Computed values

Task: estimate the r2SCAN+rVV10 result for one N2 molecule in borosilicate glass with four B to 15 Si (modelled as Si30B8O72) (at one cell's bottleneck, in a ring of 6 Si, 2 B and 8 O atoms, centred 2.04 Å from the nearest atom of the undisturbed glass, closest contact N to O 2.47 Å) (remark: not checked against measurements; the glass is a bond-switching model).
Answer: permeation activation energy E$_P$ (maximum along the most favorable pathway through the glass, measured from the free gas) 1.04 eV, diffusion activation energy E$_D$ (maximum along the most favourable pathway through the glass, measured from the most stable site) 1.32 eV and ΔZPE (permeation barrier) 0.06 eV